Calculated properties

first transition state in the aqueous cleavage of the Ge-Ge bond of GeH(OH)2-GeH3 (a cluster model of germanium) by HF with H3O⁺, 3 further explicit waters, etchant at 1 mol/L, its parts already together, associative path; at this point: Ge-F forms and 2 H transfers by ωB97M-V/SMD//B3LYP-D4 -> Ge-Ge Wiberg bond order (bond to the leaving group) 0.94, intrinsic atomic orbital charge on the central Ge 1.05 e, intrinsic atomic orbital charge on the leaving Ge 0.27 e, Ge-F Wiberg bond order (forming bond) 0.23